DFT results

With DFT-PBE, we obtain for NbMnP in Pnma a formation energy of -0.82 eV per atom.
With DFT-PBEsol, we obtain for MgZnSSe in P3m1 a formation energy of -1.03 eV per atom.
Calculations on Ni<sub>3</sub>CdGe<sub>4</sub>O<sub>8</sub> in Pm with DFT-PBE (remark: not the ground state) yield a formation energy of -0.78 eV per atom.
Calculations on corundum-type V<sub>2</sub>O<sub>3</sub> (FM) with DFT-PBE yield a formation energy of -2.29 eV per atom. Measurements on V2O3 (R-3c) find a formation enthalpy of -1219.4 kJ/mol (298 K).